{"compound": "short-circuited TiN(111)/Al₀.₆₇Sc₀.₃₃N(0001)/TiN(111) capacitor with a wurtzite film and Ti-terminated electrodes", "system": "8 cation planes thick, ordered alloy with zigzag chains of the rarer cation, rock-salt TiN strained to fit the film, single domain, with 1/3 O added for each outermost cation at its top interface, polarized toward the top interface, at the interface that the polarization points toward", "method": "r2SCAN+rVV10", "remark": "not checked against measurements; the electrode is strained by up to 5.6%", "areal density of contacts from the film's O to the electrode's Ti [per nm²]": 10.9, "shortest length of contacts from the film's O to the electrode's Ti [Å]": 2.01, "mean length of contacts from the film's O to the electrode's Ti [Å]": 2.02, "areal density of contacts from the film's Sc to the electrode's Ti [per nm²]": 10.9, "shortest length of contacts from the film's Sc to the electrode's Ti [Å]": 3.01, "mean length of contacts from the film's Sc to the electrode's Ti [Å]": 3.64}